Calculated properties

Q: What does HSE06 give for TiPd5Sb (space group P4/mmm)?
A: The density of states within about 0.4 eV of the Fermi level is 0.388 states/eV per atom.

Task: estimate the AM05 result for substitutional cadmium on the molybdenum site in MoN (space group P3m1) (1 in 18).
Answer: density of states within about 0.4 eV of the Fermi level 0.507 states/eV per atom

Task: estimate the r2SCAN result for substitutional manganese on the cobalt site in CuCo$_3$S$_8$ (space group R$\bar{3}$) (1 in 6).
Answer: density of states within about 0.4 eV of the Fermi level 0.366 states/eV per atom, spin polarisation near the Fermi level 45.38 %, net spin moment of the cell 4.288 μB and largest spin moment on one atom 1.012 μB

Q: What does vdW-DF-cx give for a neutral selenium-site vacancy in AlHf$_4$C$_2$Se (space group P$\bar{6}$m2) (32-atom cell)?
A: The density of states within about 0.4 eV of the Fermi level is 0.295 states/eV per atom.

Q: What does HSE06 give for the neutral oxygen interstitial in CaSr$_2$Ba$_3$ (space group Cmmm) (24-atom cell)?
A: The density of states within about 0.4 eV of the Fermi level is 1.184 states/eV per atom.

Q: What does r²SCAN+SOC give for Al substituting for Ga in Ti6Ga2P (space group P-62m) (1 in 6)?
A: The density of states within about 0.4 eV of the Fermi level is 0.864 states/eV per atom.

Q: What does HSE06+D3(BJ) give for TaCr2S6 (space group P-31m)?
A: The density of states within about 0.4 eV of the Fermi level is 0.251 states/eV per atom, the spin polarisation near the Fermi level is 57.80 % and the largest spin moment on one atom is 2.955 μB.

Q: What does PBEsol give for substitutional cobalt on the palladium site in Pd$_6$Y$_2$B (space group Fm$\bar{3}$m) (1 in 24)?
A: The density of states within about 0.4 eV of the Fermi level is 0.406 states/eV per atom.